HSE06 gives an oxygen–yttrium defect pair (O_i–Y_Al) in sapphire (Al2O3) (charge +2, spin 1, about C1 symmetry, nucleus: O with 1 O at 1.38 Å, 1 Al at 1.81 Å and 1 Y at 2.37 Å, part of the defect, 3.97 Å from the atom with the most spin) a ¹⁷O principal hyperfine coupling constant (smallest in magnitude) of -37.1 MHz, an intermediate-magnitude principal value of the ¹⁷O hyperfine tensor of -37.9 MHz, a ¹⁷O A-tensor eigenvalue of largest magnitude of -115 MHz and a core-polarization contribution to the ¹⁷O isotropic hyperfine coupling constant of 21.4 MHz.